compound & space group & functional & result \\
\hline
LuNi$_4$Sn & F$\bar{4}$3m, No. 216 & DFT-r2SCAN & DOS(E$_F$) 0.69 per eV per atom \\
BiMgInBr6 & P-31c & r2SCAN+rVV10 & volume per atom 34.0 Å^3/atom \\
ScPd6Al & P4/mmm & DFT-r2SCAN & average Sc Bader charge 1.66 e; average Pd Bader charge -0.56 e; average Al Bader charge 1.69 e \\
C$_5$H$_9$Cl$_5$MoNO$_2$ & P2$_1$, No. 4 & r2SCAN+rVV10 & saturation magnetisation μ_0M_s 0.039 T \\
Ti$_3$IrGa$_2$ & C2/c, No. 15 & DFT-r2SCAN & Re ε$_r$ at 633 nm wavelength 5.0; imaginary permittivity ε″ at 633 nm 26 \\
KNi(SeO$_4$)$_2$ & P$\bar{1}$, No. 2 & r2SCAN+U & second-order elastic constant C$_{24}$ 3.2 GPa; second-order elastic constant C$_{25}$ 3.6 GPa; second-order elastic constant C$_{26}$ -19.9 GPa; second-order elastic constant C$_{34}$ 4.6 GPa; second-order elastic constant C$_{35}$ 6.8 GPa; second-order elastic constant C$_{36}$ -6.9 GPa \\
Y$_3$SiO & Pnma, No. 62 & DFT-r2SCAN & DOS(E$_F$) 0.29 per eV per atom \\
Ta$_2$W & Cmcm, No. 63 & DFT-r2SCAN & average Ta Bader charge 0.41 e; average W Bader charge -0.82 e \\
Ta2V3Sn & P63/mmc & DFT-r2SCAN & EFG V$_{zz}$ (Ta) -9.44 ×10²¹ V/m²; asymmetry parameter η of the Ta EFG tensor 0.00; Ta quadrupolar coupling constant C$_Q$ (absolute value) 723 MHz; frequency of the uppermost Ta NQR line 155 MHz; EFG V$_{zz}$ (V) 2.12 ×10²¹ V/m²; asymmetry parameter η of the V EFG tensor 0.90 \\
Sr$_2$Au$_3$Al$_5$ & Ibam, No. 72 & DFT-r2SCAN & DOS at E$_F$ with SOC 0.40 per eV per atom \\
intermetallic TbCu4Al8 & I4/mmm, tetragonal & DFT-r2SCAN & hyperbolic bandwidth 0.00 eV; average imaginary part of the interband relative permittivity (800–2500 nm) 58 \\
LaZnIn3 & I4mm & DFT-r2SCAN & La 5d partial density of states at the Fermi level per eV per La atom 0.31; La 4f partial density of states at the Fermi level per eV per La atom 0.11; Zn 3d partial density of states at the Fermi level per eV per Zn atom 0.004; In 5s partial density of states at the Fermi level per eV per In atom 0.038; In 5p partial density of states at the Fermi level per eV per In atom 0.14 \\
Zr$_2$AlAs & Amm2, No. 38 & DFT-r2SCAN & occupation n_4d per Zr atom 3.3; Zr 4d-band center vs. E$_F$ (occupied states) -2.29 eV; occupation n_3p per Al atom 2.1; Al 3p-band center vs. E$_F$ (occupied states) -3.34 eV; occupation n_4s per As atom 1.4; As 4s-band center vs. E$_F$ (occupied states) -12.73 eV \\
Na$_4$LiCo$_3$O$_8$ & C2/m, No. 12 & r2SCAN+U & distance between the nearest cobalt and oxygen atoms 1.87 Å; distance between the nearest lithium and oxygen atoms 2.02 Å; distance between the nearest sodium and oxygen atoms 2.23 Å \\
BaNiGe & Pnma, No. 62 & DFT-r2SCAN & R(450 nm) 35 %; R(550 nm) 41 %; R(633 nm) 45 %; R(650 nm) 45 % \\
Nb$_5$Cr$_4$Al & P4/mmm, No. 123 & DFT-r2SCAN & average Nb Bader charge 0.31 e; average Cr Bader charge -0.33 e; average Al Bader charge -0.20 e \\
BaRh$_4$Sb$_2$O$_{12}$ & I4/m, No. 87 & DFT-r2SCAN & volume per atom 12.7 Å^3/atom \\
La$_2$CrC$_2$ & P4$_2$/mnm, No. 136 & DFT-r2SCAN & mean local plus induced spin moment per Cr atom 0.93 μ_B \\
Ba$_5$Re$_3$O$_{15}$Br & P6$_3$cm, No. 185 & DFT-r2SCAN & hole eff. mass (ab plane) 20 m_0; hole effective mass along the c axis 12 m_0 \\
SrMg$_5$Au$_2$ & Immm, No. 71 & DFT-r2SCAN & Re ε$_r$ at 633 nm wavelength -15; imaginary permittivity ε″ at 633 nm 13 \\
SrRhPtGa2 & P4/nmm & DFT-r2SCAN & formation enthalpy -0.87 eV atom⁻¹ \\
Nd$_2$As$_4$O$_9$ & P$\bar{1}$, No. 2 & DFT-r2SCAN & DOS effective mass m$_d$* of the conduction band 2.4 m_0; conduction-band effective DOS at room temperature 9.2e+19 cm⁻³; ΔE to next CB 0.19 eV; effective mass of a hole (m*$_h$) 2.2 m_0; valence-band density-of-states effective mass 4.2 m_0; effective density of states at the valence band edge at room temperature 2.1e+20 cm⁻³ \\
NaCuZr2F11 & P-1 & r2SCAN shifted to the HSE06 gap & refractive index in the long-wavelength limit 1.45; ε$_∞$ 2.10; refractive index at a wavelength of 589 nm 1.46; Δn(λ → ∞) 0.033; birefringence Δn at 589 nm 0.034; Abbe number 93 \\
NbFe$_4$Ni & F$\bar{4}$3m, No. 216 & DFT-r2SCAN & lightness (L*) 82; CIELAB a* 1; colour coordinate b* 6; C* 6 \\